reaction O2* → 2 O* on Ru(0001) precovered with 1.3 chd per nm², 1.59 nm² cell, chd: 1,3-cyclohexadiene | harmonic transition-state theory on RPBE//rev-vdW-DF2 (remark: an adsorbed state may be short-lived; the search may have missed a lower arrangement of the layer; the saddle is mainly another motion than the bond's breaking) | log10 of the forward rate constant in s⁻¹ (200 °C): 12.6 | log10 of the forward rate constant in s⁻¹ (300 °C): 12.6 | log10 of the forward rate constant in s⁻¹ (400 °C): 12.6
bond scission of adsorbed CH3I that gives CH3* and I* on molybdenum (110) | harmonic transition-state theory on r2SCAN+rVV10//rev-vdW-DF2 (remark: the same calculation in rev-vdW-DF2 missed its lab check on barriers) | log10 of the forward rate constant in s⁻¹ (200 °C): 10.8 | log10 of the forward rate constant in s⁻¹ (300 °C): 11.2 | log10 of the forward rate constant in s⁻¹ (400 °C): 11.5 | log10 of the backward rate constant in s⁻¹ (300 °C, per site at unit coverages): -9.8 | log10 of the reaction probability per collision from the gas (300 °C): 0.0
the reaction AlH(N(CH3)2)* → Al(N(CH3)2)* + H* on Al/Rh-terminated RhAl(110) | harmonic transition-state theory on optB88-vdW//rev-vdW-DF2 (remark: the same calculation in rev-vdW-DF2 missed its lab check on barriers) | log10 of the forward rate constant in s⁻¹ (200 °C): 12.9 | log10 of the forward rate constant in s⁻¹ (300 °C): 13.0 | log10 of the forward rate constant in s⁻¹ (400 °C): 13.0 | log10 of the backward rate constant in s⁻¹ (300 °C, per site at unit coverages): 12.3
bond scission of adsorbed SiHCl3 that gives SiCl3* and H* on rhodium (211) | harmonic transition-state theory on RPBE//rev-vdW-DF2 (remark: it probably has a faster way to split; further bonds break past the saddle; the reactant is unbound in this method, so this means little) | log10 of the forward rate constant in s⁻¹ (200 °C): 10.5 | log10 of the forward rate constant in s⁻¹ (300 °C): 10.9 | log10 of the forward rate constant in s⁻¹ (400 °C): 11.2
elementary step SiFN(CH3)2* → N(CH3)2* + SiF* on Si-terminated RhSi(011) in the MnP structure (b < a < c setting) | harmonic transition-state theory on optB88-vdW//rev-vdW-DF2 (remark: the same calculation in rev-vdW-DF2 missed its lab check on barriers) | log10 of the forward rate constant in s⁻¹ (200 °C): 6.8 | log10 of the forward rate constant in s⁻¹ (300 °C): 8.0 | log10 of the forward rate constant in s⁻¹ (400 °C): 8.9
loss of one Br atom from adsorbed MoO2Br to the surface, forming MoO2* and Br*, on Si-terminated MoSi2(112) in the tetragonal phase | harmonic transition-state theory on RPBE//rev-vdW-DF2 (remark: the surface itself rearranges) | log10 of the forward rate constant in s⁻¹ (200 °C): 10.3 | log10 of the forward rate constant in s⁻¹ (300 °C): 10.7 | log10 of the forward rate constant in s⁻¹ (400 °C): 10.9
the reaction W(CH3)2* → W(CH2)(CH3)* + H* on Si-terminated tetragonal WSi2(112) | harmonic transition-state theory on optB88-vdW//rev-vdW-DF2 (remark: the same calculation in rev-vdW-DF2 missed its lab check on barriers; the barrier may be too low, as DFT didn't follow the whole path) | log10 of the forward rate constant in s⁻¹ (200 °C): 7.1 | log10 of the forward rate constant in s⁻¹ (300 °C): 8.1 | log10 of the forward rate constant in s⁻¹ (400 °C): 8.9 | log10 of the backward rate constant in s⁻¹ (300 °C, per site at unit coverages): 3.9
decomposition of adsorbed Ti(NH3)I2 to adsorbed TiI2 and adsorbed NH3 on N/Ti-terminated TiN(100) | harmonic transition-state theory on r2SCAN+rVV10//rev-vdW-DF2 (remark: the same calculation in rev-vdW-DF2 missed its lab check on barriers) | log10 of the forward rate constant in s⁻¹ (200 °C): 11.7 | log10 of the forward rate constant in s⁻¹ (300 °C): 11.8 | log10 of the forward rate constant in s⁻¹ (400 °C): 11.9 | log10 of the backward rate constant in s⁻¹ (300 °C, per site at unit coverages): 12.7
the reaction SiClI* → SiI* + Cl* on Si-terminated ZrSi2(021) (axes c < a < b) | harmonic transition-state theory on optB88-vdW//rev-vdW-DF2 (remark: the same calculation in rev-vdW-DF2 missed its lab check on barriers; the saddle is mainly another motion than the bond's breaking) | log10 of the forward rate constant in s⁻¹ (200 °C): 9.6 | log10 of the forward rate constant in s⁻¹ (300 °C): 10.1 | log10 of the forward rate constant in s⁻¹ (400 °C): 10.4 | log10 of the backward rate constant in s⁻¹ (300 °C, per site at unit coverages): 3.4
the reaction Ni(tmeda)Cl2* + AlH(CH3)2* → Ni(tmeda)Cl* + AlH(CH3)2Cl* on Al/Ni-terminated NiAl(110), tmeda: tetramethylethylenediamine | harmonic transition-state theory on RPBE//rev-vdW-DF2 (remark: only an estimate, as no saddle converged; further bonds break past the saddle) | log10 of the forward rate constant in s⁻¹ (200 °C, per site at unit coverages): 4.2 | log10 of the forward rate constant in s⁻¹ (300 °C, per site at unit coverages): 5.4 | log10 of the forward rate constant in s⁻¹ (400 °C, per site at unit coverages): 6.3 | log10 of the backward rate constant in s⁻¹ (300 °C, per site at unit coverages): 2.3
isomerization of cyclic C5* to CCCCC* over Ir(111), ring-C5: a ring of bare carbon atoms | harmonic transition-state theory on rev-vdW-DF2 (remark: this method missed its lab check on barriers) | log10 of the forward rate constant in s⁻¹ (200 °C): 11.3 | log10 of the forward rate constant in s⁻¹ (300 °C): 11.6 | log10 of the forward rate constant in s⁻¹ (400 °C): 11.9 | log10 of the backward rate constant in s⁻¹ (300 °C): -2.0
H atom transfer from adsorbed CHOH to the Si-terminated Mo3Si(110) surface, leaving HCO* | harmonic transition-state theory on optB88-vdW//rev-vdW-DF2 (remark: the same calculation in rev-vdW-DF2 missed its lab check on barriers) | log10 of the forward rate constant in s⁻¹ (200 °C): 7.8 | log10 of the forward rate constant in s⁻¹ (300 °C): 8.7 | log10 of the forward rate constant in s⁻¹ (400 °C): 9.4 | log10 of the backward rate constant in s⁻¹ (300 °C, per site at unit coverages): 7.3
the reaction CH3C(N)CHO* + O* → CH3C(N)CO* + OH* on Cu(111) | harmonic transition-state theory on r2SCAN+rVV10//rev-vdW-DF2 (remark: the same calculation in rev-vdW-DF2 missed its lab check on barriers) | log10 of the forward rate constant in s⁻¹ (200 °C, per site at unit coverages): 1.7 | log10 of the forward rate constant in s⁻¹ (300 °C, per site at unit coverages): 3.9 | log10 of the forward rate constant in s⁻¹ (400 °C, per site at unit coverages): 5.5 | log10 of the backward rate constant in s⁻¹ (300 °C, per site at unit coverages): 3.2
hydrogen loss from adsorbed SiHF2 (SiHF2* → SiF2* + H*) on the Ni/Si-terminated NiSi(010) slab with bulk axes b < a < c | harmonic transition-state theory on optB88-vdW//rev-vdW-DF2 (remark: the same calculation in rev-vdW-DF2 missed its lab check on barriers) | log10 of the forward rate constant in s⁻¹ (200 °C): 10.8 | log10 of the forward rate constant in s⁻¹ (300 °C): 11.3 | log10 of the forward rate constant in s⁻¹ (400 °C): 11.6 | log10 of the backward rate constant in s⁻¹ (300 °C, per site at unit coverages): 7.4